| Formula | Space group | Case | Method | Remark | Result |
|---|---|---|---|---|---|
| orthorhombic calcium silver germanide (CaAgGe₂) | Pnma, orthorhombic | (110) facet, 9.2 Å film | r2SCAN+SOC | - | electron work function 4.05 eV |
| trigonal LiAcSbH | P3m1, trigonal | neutral antimony vacancy, 32-atom cell | DFT-PBEsol | doubtful: the moment doesn't fit the electron count, so bands are partly filled on this k-mesh | net spin magnetisation per cell 0.778 μ_B; maximum site-projected spin moment 0.017 μ_B |
| rhombohedral Mg₄IrRh₃ intermetallic | R-3m, rhombohedral | (10-10) facet, 3.8 Å film | DFT (r2SCAN) | - | γ_surf 1.66 J m⁻² |
| monoclinic H₂FePO₅ | C2/c, monoclinic | substitutional manganese on the iron site, 1 in 4 | optPBE-vdW | not the ground state | energy of substitution -1.47 eV |